Computed values

Calculations on the reaction Si-CH3 + HF → Si-F + CH4 of one molecule with one Si-CH3 bond in porous methylated silica glass (SiCOH) containing two CH3 groups per three Si (modeled by Si₂₇C₁₈O₄₅H₅₄) (at one 1.84 Å bond picked for a low transition state, with the attacked Si bonded to O at 1.62, O at 1.62, O at 1.63 and C at 1.84 Å, and the leaving C to H at 1.09, H at 1.10, H at 1.10 and Si at 1.84 Å at angles of 110°, 111° and 111° to the bond, with the molecule beside it, before it reacts) with r2SCAN+rVV10 (remark: the glass is a bond-switching model) yield a distance from the attacked Si to the leaving C of 1.83 Å, a distance from the attacked Si to the molecule's F of 3.95 Å, a distance from the molecule's F to the transferred H of 0.96 Å and a distance from the leaving C to the transferred H of 3.73 Å.
Calculations on the reaction Zn(HCOO)* + F* + HCOOH(g) → Zn(HCOO)2* + HF(g) at a top Zn atom (originally bonded to 5 F) on ZnF₂ (110) surface (1.65 nm^2 surface supercell) with ωB97M-V//r2SCAN+rVV10 (remark: not checked against measurements; a state may be metastable) yield a reaction energy of the ligand's uptake of -0.16 eV.
With r2SCAN-D4/SMD//B3LYP-D4 with no outer waters, we obtain for the aqueous conversion of [Cd(HO2)(H2O)5]⁺ (octahedral, singlet, ligand bound by 1 O, protonated at O) to [Cd(HO2)(H2O)4]⁺ (trigonal bipyramidal, singlet, ligand bound by 1 O, protonated at O) (balanced by liquid water; ligand, in any protonation state: peroxide) (remark: not checked against measurements; a structure keeps a stray imaginary mode) a standard Gibbs energy change at 25 °C of 9.2 kJ/mol.
With DD-PBE0 on HSE06 geometries, we obtain for a gallium–phosphorus divacancy in zinc-blende gallium(III) phosphide (charge +1, spin 1/2, about Cs symmetry, nucleus: P with 3 Ga at 2.31 to 2.34 Å, 3.6 Å from the atom with the most spin, mean of 2 alike) (remark: the isotropic part lacks core polarization) an isotropic ³¹P hyperfine coupling a of 123 MHz and an axial ³¹P hyperfine coupling b (A∥ = a + 2b) of 20.5 MHz.
Calculations on one N2 molecule in a-SiOC (9 at.% C, H-free, Si₄₂C₁₀O₆₄ supercell) (diffusion bottleneck of a single cell, in an Si9O9 ring, centered 2.44 Å from the closest atom of the guest-free glass, closest contact d(N–O) = 2.56 Å) with PBE0-D3(BJ) on r2SCAN+rVV10 geometries (remark: not checked against measurements; the glass is a bond-switching model; for the intact gas, which may also react with the glass) yield a barrier to permeation (highest point of the easiest path through the glass, relative to the free gas) of 0.32 eV and a barrier to diffusion (highest point of the easiest path through the glass, relative to the lowest site) of 0.62 eV.
With PBE0-D3(BJ)//ωB97X-D3(BJ), we obtain for the gas-phase electron-impact dissociative ionization e + C₂HF → C₂H⁺ + F + 2e (parent molecule: fluoroacetylene) a thermochemical threshold energy at 0 K of 17.07 eV.
Calculations on the band of the As-H stretch of AsH bonded to Al and C (one mode per cell) at the reacting site after the step AsH2C(CH3)3(g) → AsHC(CH3)3* + H* (at two bonded surface atoms (bare Al and bare As)) on clean AlAs(110) (supercell cross-section 1.4 nm²) with r2SCAN+rVV10 (remark: the product may have lower forms) yield a harmonic wavenumber of 2162 cm-1, an anharmonic wavenumber (Morse estimate) of 2081 cm-1 and a harmonic wavenumber with D in place of H of 1539 cm-1.
Calculations on the reaction [C4H7O]* + MoCl5 → Cl* + [C4H7O]MoCl4* at a full inhibitor layer of butanal (bound by butanal → C4H7O* + ½ H2; 5.9 per nm²) on Mo(110) (clean surface) (simulation cell cross-section 1.54 nm²) with r2SCAN+rVV10 (remark: not checked against measurements) yield a reaction energy (from the separated reactants to the adsorbed products) of -0.17 eV.
With transition-state theory on optB88-vdW//r2SCAN+rVV10, we obtain for pentakis(dimethylamido)tantalum adsorbed on a-Al₂O₃ with a surface OH coverage of 7.2 per nm² (A = 1.11 nm², P = 10 Pa) (remark: not checked against measurements; crowded by its periodic images; includes a rearrangement of the surface; one patch of a glass that a learned potential made; the slab has a lower form) a log10 of the equilibrium fractional coverage by the intact molecule, ignoring reactions (250 °C) of -2.2.
Calculations on the reaction HF* → F* + H* on Ru(0001) precovered with 9.8 O per nm² (1.02 nm² cell) with optB88-vdW//rev-vdW-DF2 (remark: not checked against measurements) yield a reaction energy (each species adsorbed separately) of 0.24 eV.
Calculations on Hf(NO3)4 adsorbed on a full inhibitor layer of aniline (bound by aniline → C6H6N* + ½ H2; 5.4 per nm²), less one molecule per cell, on Cu(111) (clean surface) (simulation cell cross-section 1.48 nm²) with transition-state theory on optB88-vdW//r2SCAN+rVV10 (remark: not checked against measurements; with estimated vibrations) yield a log10 of the rate constant of molecular desorption in s⁻¹ (150 °C) of 11.1 and a log10 of the rate constant of molecular desorption in s⁻¹ (250 °C) of 12.4.
Calculations on AlHCl_ads → AlH_ads + Cl_ads on aluminum-terminated theta-phase CuAl₂(001) with RPBE//rev-vdW-DF2 yield an activation barrier from the adsorbed reactant of 0.55 eV.
Calculations on an O atom (bonded to 1 Ga and 2 Zn; 3.36 Å from the defect) at interstitial H (charge -1; as a hydroxyl; nearest metals Ga at 2.5 Å, Zn at 2.7 Å, In at 3.0 Å, In at 3.2 Å and Zn at 3.6 Å) in InGaZnO₄ with an amorphous structure with r2SCAN (remark: such values missed their lab check; a learned potential made the glass; metals trap two of the electrons, and in HSE06 such forms are almost never as stable as charge +1; includes a lasting rearrangement of the glass) yield a quadrupole coupling C_Q of ¹⁷O of -2.95 MHz and a field-gradient asymmetry η of 0.26.
With CCSD(T)//ωB97X-D3(BJ), we obtain for gaseous GeFCl3 (name: trichlorofluorogermane) a vertical ionization energy of 12.38 eV.
With r2SCAN ΔSCF, we obtain for a Zn atom (neighbours O at 1.99, 2.01, 2.10 and 2.11 Å; H at 1.82 Å; nearest metal Zn at 2.92 Å; 1.82 Å from the defect) at interstitial H (charge -1; as H on metal; nearest metals Zn at 1.8 Å, In at 1.9 Å, Zn at 2.8 Å, Ga at 3.0 Å and Zn at 3.2 Å) in non-crystalline In–Ga–Zn oxide with [In]:[Ga]:[Zn] = 1:2:1 (remark: not checked against measurements; a learned potential made the glass; usually not the lowest form at this charge; includes a lasting rearrangement of the glass; without the cell's charged background, about 0.2 eV higher per unit of positive charge) a core-level Zn 2p binding-energy shift (relative to its element's mean in the defect-free film) of -0.47 eV.
Calculations on a surface Ni atom (bonded to 4 Si, and to As of the adsorbate; 0.1 Å above the adsorbate-free surface's top heavy atom) beside reacted AsH3 (split into AsH (on Ni and Si) and 2 × H (on Si)) on bare NiSi(010), in the setting Pnma, whose b is the shortest axis (coverage 0.89 per nm²) with r2SCAN on r2SCAN+rVV10 geometries (remark: the thin slab distorts; the surface is metastable, as it has a lower form; other products may be lower) yield a Bader charge of Ni (ground state) of -0.41 e and a Bader charge of Ni (with the core hole, counting its charge) of -0.05 e.
Calculations on a surface Si atom (bonded to 3 Si, and to Hf of the adsorbate; level with the adsorbate-free surface's top heavy atom) beside the adsorbed product of the step Si-H* + HfBr4 → Si-HfBr3* + HBr on 2×1-reconstructed Si(100) slab with both atoms of every dimer singly H-terminated (adsorbed at an areal density of 0.85/nm²) with r2SCAN ΔSCF on r2SCAN+rVV10 geometries (remark: its lab check passed, but had no case like this; the product may have lower forms) yield a core-level Si 2p3/2 binding energy (from the vacuum level of the adsorbate-free surface, calibrated to one measured line) of 103.63 eV, a core-level Si 2p3/2 binding-energy shift (relative to the substrate's own line) of -0.22 eV, an initial-state part of the Si 2p3/2 shift (relative to the substrate's own line) of -0.27 eV and a final-state (screening) part of the Si 2p3/2 shift (relative to the substrate's own line) of 0.05 eV.
With DD-PBE0 on HSE06 geometries, we obtain for the H interstitial in w-aluminum nitride (charge 0, spin 1/2, about C3v symmetry, nucleus: Al with 4 N at 1.88 to 1.90 Å, 3.96 Å from the atom with the most spin, mean of 3 alike) (remark: this charge is never the stable one; the isotropic part lacks core polarization) an isotropic ²⁷Al hyperfine coupling a of 28.0 MHz and an axial ²⁷Al hyperfine coupling b (A∥ = a + 2b) of 2.73 MHz.
Calculations on gaseous Mo(NH2)2⁺ (quartet, cation of: diamidomolybdenum) with ωB97X-D3(BJ) yield a Hirshfeld charge on the Mo atom of 0.95 e, a Hirshfeld charge on each amido ligand of 0.03 e, a Hirshfeld spin population on the Mo atom of 2.91 and a Hirshfeld spin population on each amido ligand of 0.05.
Calculations on the gas-phase reaction B(OMe)3 + NH3 → B(NH2)(OMe)2 + MeOH with ωB97M(2)//PBE0-D3(BJ) (remark: not checked against measurements; the barrier from the reactants' complex may be much higher) yield an activation enthalpy at 298 K (one step, from separated reactants) of 105.9 kJ/mol.
Calculations on gaseous CFI2⁻ (singlet, anion of: fluorodiiodomethyl radical) with ωB97X-D3(BJ) yield a C-F distance of 1.353 Å, a C-I distance (center to ligand) of 2.336 Å, a F-C-I angle of 102 degrees and a I-C-I angle of 102 degrees.
Calculations on scandium monogermanide (No. 63) with r2SCAN + Boltzmann transport (remark: this method missed its lab check) yield a phonon-limited resistivity at 373 K (along a) of 79.8 μΩ cm, a phonon-limited resistivity at 373 K (along b) of 42.6 μΩ cm, a phonon-limited resistivity at 373 K (along c) of 14.3 μΩ cm and a phonon-limited resistivity at 373 K (averaged over directions) of 28.3 μΩ cm.
With r2SCAN ΔSCF on r2SCAN+rVV10 geometries, we obtain for a surface Ge atom (bonded to 3 Ge, and to C of the adsorbate; 0.4 Å below the adsorbate-free surface's top heavy atom) beside reacted InMe3 (split into C2H6In (on Ge) and CH3 (on Ge)) on p(2×2) asymmetric-dimer reconstruction of clean Ge(100) (adsorbed at an areal density of 0.78/nm²) (remark: its lab check passed, but had no case like this; a 3p hole stands in for the 3d one; other products may be lower) a core-level Ge 3d5/2 binding energy (from the vacuum level of the adsorbate-free surface, calibrated to one measured line) of 33.75 eV, a core-level Ge 3d5/2 binding-energy shift (relative to the substrate's own line) of -0.05 eV, an initial-state part of the Ge 3d5/2 shift (relative to the substrate's own line) of -0.18 eV and a final-state (screening) part of the Ge 3d5/2 shift (relative to the substrate's own line) of 0.13 eV.
With HSE06, we obtain for the Fe interstitial in baddeleyite-type hafnium dioxide (charge +3, spin 3/2, about Ci symmetry, nucleus: Hf with 7 O at 2.04 to 2.29 Å, 3.8 Å from the atom with the most spin, mean of 2 alike) (remark: hardly checked against measurements for such a metal; the isotropic part lacks core polarization) an isotropic ¹⁷⁷Hf hyperfine coupling a of 1.18 MHz and an axial ¹⁷⁷Hf hyperfine coupling b (A∥ = a + 2b) of 0.14 MHz.